DFT results

At the r²SCAN level, the Pt$_{\mathrm{Ga}}$ defect in Ga$_{3}$AlP$_{4}$ [P$\bar{4}$3m] (an ordered alloy) (remark: this charge state isn't settled) shows a Bader charge of the Pt atom (defect charge +1) of -0.24 e, a Bader charge of the Pt atom (defect charge 0) of -0.23 e and a Bader charge of the Pt atom (defect charge -1) of -0.31 e. According to r²SCAN, interstitial Pt in ScAl7N8 [Cm] (an ordered alloy) (remark: this charge state isn't settled) has a Bader charge of the Pt atom (defect charge +4) of 0.76 e, a Bader charge of the Pt atom (defect charge +1) of -0.45 e, a Bader charge of the Pt atom (defect charge 0) of -0.78 e and a Bader charge of the Pt atom (defect charge -2) of -1.73 e.